Simulation summary

According to PBEsol ΔSCF on r²SCAN+rVV10 geometries, a surface Zn atom (bonded to 3 O, and to Cl of the adsorbate; 1.3 Å below the adsorbate-free surface's top heavy atom; one of 2 alike) beside reacted TaCl5 (split into Cl4Ta (on O and Zn) and Cl (on Zn)) on hydroxylated wurtzite ZnO(0001) with a bridging OH density of 5.6 × 10¹⁴ cm⁻² (adsorbate coverage of 0.92 per nm²) (remark: its lab check passed, but had no case like this; the slab has an unscreened polarization field; the slab's own field lowers the top's lines by roughly 0.2 eV against the substrate's; its calibration, in a metal, may not carry over; other products may be lower) has an E$_{B}$(Zn 2p3/2) (adsorbate-free surface E$_{vac}$ = 0, calibrated to one experimental line) of 1024.31 eV.